DFT results

At the r2SCAN+rVV10 level, Cu2MgSnTe4 in P-42m shows an average on-site force constant of Cu of 65 N/m, an average on-site force constant of Mg of 87 N/m, an average on-site force constant of Sn of 133 N/m and an average on-site force constant of Te of 113 N/m. According to r2SCAN+rVV10, BaSrTeSe in R3m has a r.m.s. amplitude of thermal vibration of Ba along the c-axis at T = 298 K of 0.107 Å, a r.m.s. amplitude of thermal vibration of Ba transverse to the c-axis at T = 298 K of 0.105 Å, a r.m.s. amplitude of thermal vibration of Sr along the c-axis at T = 298 K of 0.105 Å, a r.m.s. amplitude of thermal vibration of Sr transverse to the c-axis at T = 298 K of 0.108 Å, a r.m.s. amplitude of thermal vibration of Te along the c-axis at T = 298 K of 0.104 Å and a r.m.s. amplitude of thermal vibration of Te transverse to the c-axis at T = 298 K of 0.106 Å. At the r2SCAN+U level, SrCu3Mn4O12 in Im-3 (temperature: 300 K) shows a phonon frequency below which 50% of the heat is carried for a grain size of 100 nm of 120 cm^-1 and a phonon frequency below which 90% of the heat is carried for a grain size of 100 nm of 290 cm^-1. According to r2SCAN + SOC, conduction-band electrons in LiSr3TaO6 in R-3c has a Seebeck coefficient S at T = 600 K and doping concentration 1e+18 cm⁻³ of -716 μV/K, a Seebeck coefficient S at T = 600 K and doping concentration 1e+19 cm⁻³ of -518 μV/K, a Seebeck coefficient S at T = 600 K and doping concentration 1e+20 cm⁻³ of -322 μV/K and a Seebeck coefficient S at T = 600 K and doping concentration 1e+21 cm⁻³ of -133 μV/K. At the r2SCAN and r2SCAN+rVV10 level, BiScSe3 in R3m shows a no of 3.418 and a nc of 2.854. At the r²SCAN level, Ca4O3F2 in C2/m shows an isochoric specific heat capacity (298 K) of 0.773 J g⁻¹ K⁻¹. At the r2SCAN + SOC level, conduction-band electrons in SrAl2S4 in Cccm shows a Seebeck coefficient S at T = 600 K and doping concentration 1e+18 cm⁻³ of -591 μV/K, a Seebeck coefficient S at T = 600 K and doping concentration 1e+19 cm⁻³ of -394 μV/K, a Seebeck coefficient S at T = 600 K and doping concentration 1e+20 cm⁻³ of -210 μV/K and a Seebeck coefficient S at T = 600 K and doping concentration 1e+21 cm⁻³ of -68 μV/K. According to r2SCAN and HSE06, BaLa4Cu5O12 in P4/m has a static dielectric constant of 22.2.